Computed values

SrPbZn₂O₂S₂ (P3m1) (uniaxial strain ∥ [112̄0]: +2.4%, transverse dimensions constant) was studied in r2SCAN+rVV10, where its median energy of the optical transitions equals 6.145 eV, its energy relative to the unstrained cell equals 3.942 meV/atom and its uniaxial stress, positive in tension equals 2.782 GPa.
CdHf₂Mo (P4/mmm) was studied in r²SCAN, where its density of states within about 0.2 eV of the Fermi level equals 0.681 states/eV per atom and its mean Fermi velocity equals 3.913 10⁵ m/s.
Ti₂GaN MAX phase (uniaxial strain ε = +0.8% along [11̄00]) was studied in MS1, where its density of states within about 0.2 eV of the Fermi level equals 0.395 states/eV per atom.
Cs₃BiAs₆Se₁₂ (P3̄) was studied in PBEsol, where its volume equals 31.3 Å³ per atom.
YPd₂Pb₂ (I4/mmm) was studied in r²SCAN, where its density equals 9.980 g/cm³, its mean distance to the nearest neighbour equals 2.858 Å, its lattice constant a equals 4.671 Å, its lattice constant c equals 10.92 Å and its mean distance from the Pb site to its 5 nearest neighbours equals 2.711 Å.
Within r²SCAN, dolomite-type MgCdC₂O₆ (R3̄) (uniaxial strain ε = -4.5% along [112̄0]) (remark: doubtful) is found to have a mean electron mass of 0.93 electron masses.
SrB₂MnO₆ (R3̄) (parallel spin configuration) was studied in PBEsol, where its volume equals 10.8 Å³ per atom.
Within HSE12s, MnFe (Cmmm) (+2.4% biaxial strain in the (010) plane, other dimensions held) is found to have a net moment of 3.36 μB per atom.
CsUTiTe5 (Pmma) was studied in r²SCAN, where its volume equals 35.1 Å³ per atom.
Within BEEF-vdW, tin diselenide (Pbca) (remark: doubtful) is found to have a shear modulus (Hill average) of 7.40 GPa, a Young's modulus (Hill average) of 20.69 GPa, an elastic constant C11 of 49.53 GPa, an elastic constant C12 of 26.09 GPa, an elastic constant C44 of 5.39 GPa and a Poisson's ratio (Hill average) of 0.398.
Within PBEsol, Co₂Pd₂Cu (I4mm) is found to have a lattice constant a of 2.640 Å, a lattice constant c of 17.71 Å, a density of 10.60 g/cm³ and a mean distance to the nearest neighbour of 2.497 Å.
Within r²SCAN, CrMoP₂ (P3̄m1) is found to have a volume of 13.3 Å³ per atom.
Within r2SCAN+SOC, MgAgZn₂Se₄ (Ama2) is found to have an energy of formation of -0.73 eV per atom.
Within HSE06, La₂PtP₂ (P6₃/mmc) (remark: doubtful: it includes the strain energy of another functional's geometry) is found to have an energy of formation of -1.68 eV per atom.
Within PBEsol, SrTaF₇ (P2₁/m) is found to have an energy of formation of -3.52 eV per atom.
FeCo5Ga2 (I4/mmm) was studied in PBEsol, where its calculated band gap equals 0.00 eV.
Within OFR2, LaPtPb2Si (I4mm) (-2.4% uniaxial strain along [110]) is found to have a density of states within about 0.2 eV of the Fermi level of 0.324 states/eV per atom.
Within LDA, LaMn₂In₂B (P4/mmm) is found to have a density of states within about 0.2 eV of the Fermi level of 0.820 states/eV per atom, a spin polarisation near the Fermi level of 31.14 % and a largest spin moment on one atom of 2.399 μB.
MoReS₄ (Pmmn) was studied in rVV10, where its density of states within about 0.4 eV of the Fermi level equals 0.461 states/eV per atom, its shear modulus (Hill average) equals 30.87 GPa, its Young's modulus (Hill average) equals 77.04 GPa and its Poisson's ratio (Hill average) equals 0.248.
Within PBEsol, Mg₃ZnAl₂P₂N₈ (P1) is found to have a volume of 10.7 Å³ per atom.
Within optB88-vdW, Ca2CoZnO2S2 (P3m1) is found to have a net moment of 0.38 μB per atom.
DyLi₂Pb (Fm3̄m) was studied in MACE-MPA-0 (machine-learned potential), where its lowest optical phonon at the zone centre (negative if imaginary) equals 94.03 cm⁻¹.
Within LDA, Ti₅CN₄ (R3̄m) is found to have a density of states within about 0.2 eV of the Fermi level of 0.373 states/eV per atom.
Ag₄CuIn (F4̄3m) was studied in HSE06, where its calculated band gap equals 0.00 eV.
Ca₃MgSi₆ (Pm) was studied in HSE06, where its volume equals 24.5 Å³ per atom.
Within vdW-DF2, Fe₅PdNi₆ (Cmmm) (uniaxial strain ε = -4.5% along [100]) is found to have a net moment of 1.35 μB per atom.
Ta₃VNi₂ (Fmm2) was studied in PET-OMat-S (machine-learned potential), where its volume equals 15.0 Å³ per atom.
Within PBEsol, Nb₃Ta₅ (P4/mmm) (in the unit cell of V₃Ta₅) is found to have a density of states within about 0.2 eV of the Fermi level of 1.246 states/eV per atom.
CoPt3Al12 (P4/mmm) (-1.5% biaxial strain in the (001) plane) was studied in EAM (force field), where its energy relative to the unstrained cell equals 3.651 meV/atom and its mean in-plane stress, positive in tension equals -2.576 GPa.
dichromium phosphide (Fm3̄m) was studied in r²SCAN (remark: doubtful), where its shear modulus (Hill average) equals 70.36 GPa, its Young's modulus (Hill average) equals 174.8 GPa, its highest zone-centre vibration of the computed cell equals 377.7 cm⁻¹, its Poisson's ratio (Hill average) equals 0.242, its longitudinal speed of sound in a polycrystal equals 6.359 km/s and its transverse speed of sound in a polycrystal equals 3.709 km/s.
Ca₂MgCu₂ (Immm) was studied in HSE06, where its calculated band gap equals 0.00 eV.
Within PET-OMat-S (machine-learned potential), PtCo5Al6 (Cmmm) is found to have a volume of 12.2 Å³ per atom.